First-principles data

[r2SCAN+rVV10] IrCoCu₂S₄ (Pm): energy relative to the composition-weighted average of CuIrS₂ and CuCoS₂ in their P21/m forms = 10.05 meV/atom